formula, space group, theory, result
orthorhombic BeHgZn3Se5, Imm2, DFT (PBEsol), m_h* (harmonic average over directions) 0.215 m₀; Hill-averaged shear modulus G_H 27.26 GPa; aggregate Young's modulus Y (VRH) 71.75 GPa; Hill-averaged Poisson ratio 0.316; polycrystalline longitudinal sound velocity 4.134 km/s
tetragonal Gd4BiSbS4, P4/mmm, DFT (PBEsol), DOS within ~0.2 eV of E_F 0.563 states/eV per atom; near-E_F spin polarization 0.23 %; highest spin moment of any atom 6.906 Bohr magnetons